Simulation summary

| compound | symmetry | system | method | remark | result |
|---|---|---|---|---|---|
| ordered In<sub>0.2</sub>Ga<sub>0.8</sub>Sb | No. 82 | - | HSE06 | - | theoretical widest gap near the Fermi level 0.612 eV; theoretical gap between filled and empty levels 0.612 eV |
| MgGa2GeO6 | C2/c | (100) surface, 8.3 Å film | LDA | - | ionization energy 7.69 eV |
| HfTaV<sub>2</sub>S<sub>8</sub> | No. 10 | - | r²SCAN+D3(BJ) | - | formation energy -1.32 eV per atom |
| CdAlSbSe | No. 160 | - | HSE12s | - | theoretical smallest direct gap 1.283 eV |
| Ti<sub>5</sub>Ru<sub>4</sub>Zn | No. 123 | (110) face, film 8.6 angstroms in thickness | HISS | - | theoretical band gap 0.00 eV |
| VAu<sub>6</sub>Ag | No. 123 | - | r²SCAN+rVV10 | - | density of states within about 0.4 eV of the Fermi level 0.617 states/eV per atom; largest spin moment on one atom 2.755 μB |
| Ga<sub>3</sub>BN<sub>3</sub>P | No. 156 | neutral Ga vacancy defect (VGa) (site 3 of 3), 32-atom simulation cell | SCAN | doubtful: the moment doesn't fit the electron count, so bands are partly filled on this k-mesh | net spin moment of the cell 2 μB; largest spin moment on one atom 0.463 μB |
| TiMo<sub>2</sub> | No. 139 | (110) face, film 8.8 angstroms in thickness | r²SCAN | - | surface energy 2.59 J/m² |